First-principles data

compound, symmetry, case, theory, result
CdI2-type nickel ditelluride (0001) surface, -, -, r2SCAN meta-GGA, r²SCAN ΔE_ads(O) 1.90 eV
ScPtSi, Pnma, "(210) surface, slab: large", r2SCAN meta-GGA, r²SCAN ΔE_ads(O) -2.53 eV
Cu4Se5S, Pmmn, (100) surface, r2SCAN meta-GGA, r²SCAN ΔE_ads(O) 1.949 eV; DFT-r2SCAN OOH adsorption energy 3.95 eV; E_ads(O) − E_ads(OOH) (r²SCAN) -2.00 eV
full-Heusler Co2FeGa (110) surface, -, -, r2SCAN meta-GGA, r²SCAN ΔE_ads(O) -0.62 eV; r²SCAN ΔE_ads(N) -0.58 eV; r2SCAN-calculated ΔΔE_ads(N − O) 0.035 eV